* crystalline SiO2 in the α-cristobalite form, (101) face, with 4.9 F atoms/nm², ligand transfer F* + CH3COOH → CH3COO* + HF, which hands CH3COO to a top Si atom (originally bonded to 3 O and 1 F), in-plane supercell area: 1.63 nm2: ωB97M-V//r2SCAN+rVV10 (remark: not checked against measurements) adsorption energy before reaction (negative if bound) -0.53 eV, reaction energy (from the separated reactants to the separated products) 0.44 eV, reaction energy (from the separated reactants to the adsorbed products, before desorption) -0.06 eV, desorption energy of the gaseous product 0.50 eV
* monoclinic HfO2, pair made of a missing O atom and a Ca-on-Hf substitution, charge 0, on the O site with 3 Hf at 2.04 to 2.14 Å, atom: Hf with 6 O at 2.02 to 2.15 Å, 2.3 Å from the defect: HSE06 ΔSCF on r2SCAN geometries (remark: such values missed their lab check, which had only other elements; the frozen core may make Hf's shifts 10 to 20% too large) core-level Hf 4f binding-energy shift (relative to the perfect crystal) 0.30 eV